formula & space group & case & theory & remark & result \\
\hline
Co-Pt-Ni compound Co3PtNi2 & - & (100) slab, thickness: approx. 11 Å, indexing: ordered cell, substitution: Pd for outermost Ni & DFT-r2SCAN & - & net magnetic moment μ 1.21 Bohr magnetons per atom \\
Sc-Al compound Sc5Al3 & No. 12 & gallium on the aluminum site (next to 12 Sc), 1-in-12 replacement & DFT-PBEsol & doubtful: it relaxed to a cell whose proportions differ from the given one's by over 8% & average DOS within approximately ±0.4 eV of the Fermi level 1.039 states/eV per atom \\
Sr3Ga3Si2SbO14 & No. 150 & lead on the gallium site, 1-in-6 replacement & DFT-HSE06 & - & calculated widest DOS gap near the Fermi level E_F 2.425 eV; calculated ε(lowest unoccupied) − ε(highest occupied) 1.296 eV; net magnetic moment of the simulation cell (spin only) 1 μB; largest atomic spin magnetic moment 0.192 μB \\
sodium silver sulfide (NaAg3S2) & No. 227 & neutral silver-on-sodium antisite, 24-atom supercell, referenced to the pure elements & PET-MAD-S 1.6+D3(BJ) (machine-learned potential) & - & defect formation enthalpy ΔH_f 2.22 eV \\
Ba-Ca compound Ba5Ca & No. 189 & (10-10)-oriented surface, t_film = 12.8 Å & r2SCAN+SOC & doubtful: the cells may differ in a second way, such as a distortion that only some of them made, so their differences needn't come from the stated change & average DOS within approximately ±0.2 eV of the Fermi level 1.659 states/eV per atom \\
CaSb2O4 & No. 12 & free-standing 2D crystal, N = 2 layers & r2SCAN+rVV10 & - & conduction band minimum below the vacuum level 2.14 eV \\
hafnium germanide (Hf3Ge2) & No. 127 & sodium on the hafnium site (4-fold site), 1-in-18 replacement & r2SCAN+SOC & - & average DOS within approximately ±0.4 eV of the Fermi level 0.545 states/eV per atom \\
HfSn3S4Se4 & No. 8 & - & DFT (LDA) & - & hole eff. mass (directional harmonic avg.) 0.436 m0 \\
francium nickel telluride (Fr2Ni3Te4) & No. 69 & (110)-oriented surface, t_film = 5.7 Å & DFT-r2SCAN & - & surface formation energy 0.49 J m-2 \\
PdNi2 & P-3m1 & - & DFT-PBEsol & - & net magnetic moment μ 0.52 Bohr magnetons per atom \\
Ti-Pt-Zn compound Ti2Pt3Zn & No. 12 & (100)-oriented surface, t_film = 12.3 Å & DFT-HSE06 & - & work function φ 4.18 eV \\
rubidium lithium vanadium sulfide (Rb2LiVS4) & No. 70 & (010)-oriented surface, t_film = 9.8 Å & HISS & - & calculated min. direct gap 2.290 eV \\
Fe4Ni5 & I4/mmm & - & DFT-PBEsol & - & calculated band gap 0.00 eV \\
Rh-Ni compound Rh5Ni & - & (110) slab, approximately 8 Å thick, {100} in cubic notation, with cobalt replacing the outermost nickel & HISS & - & average DOS within approximately ±0.2 eV of the Fermi level 0.321 states/eV per atom; spin polarization ratio near the Fermi energy -56.68 %; largest atomic spin magnetic moment 2.215 μB \\
Cu-Ag compound Cu3Ag & No. 12 & - & EAM (force field) & - & atomic volume 13.5 Å³/atom \\
Rb3Ag3As2 & R-3m & - & PET-MAD-S 1.6+D3(BJ) (machine-learned potential) & - & G_H 9.83 GPa; aggregate Young's modulus Y (VRH) 26.18 GPa; c11 40.57 GPa; c12 15.57 GPa; c13 18.15 GPa; c33 49.30 GPa \\
Co4Al13 & Pnnm & Hg substituting for Al (site 8 of 15), 1 in 78 & MACE-MPA-0 (machine-learned potential) & - & substitution energy 1.36 eV \\
La4PoTe3 & No. 221 & - & LAK & doubtful: it includes the strain energy of another functional's geometry & formation energy referenced to the Fm-3m phases of LaPo and LaTe 6.223 meV atom⁻¹ \\
CdSbO2Cl & No. 11 & - & rev-vdW-DF2 & - & calculated band gap 2.41 eV \\
PdCoNiRhO6 & No. 146 & - & DFT-HSE06 & - & net magnetic moment μ 0.20 Bohr magnetons per atom \\
Ti-Ta-Rh compound Ti2TaRh3 & No. 123 & - & DFT-PBEsol & - & average DOS within approximately ±0.4 eV of the Fermi level 0.973 states/eV per atom \\
paramelaconite (Cu4O3) & - & nitrogen on the oxygen site (site 1 of 2), 8.33% N doping & LDA+U & - & average DOS within approximately ±0.4 eV of the Fermi level 0.188 states/eV per atom; spin polarization ratio near the Fermi energy -58.82 %; net magnetic moment of the simulation cell (spin only) 1.001 μB; largest atomic spin magnetic moment 0.601 μB \\
V-Pt-Zn compound V2Pt3Zn & No. 123 & (110)-oriented surface, t_film = 3.8 Å & DFT-r2SCAN & - & work function φ 4.85 eV \\
strontium nickel germanide (SrNiGe2) & No. 10 & neutral germanium-site vacancy (site 3 of 3), supercell of 32 atoms & DFT-r2SCAN & - & average DOS within approximately ±0.4 eV of the Fermi level 0.497 states/eV per atom \\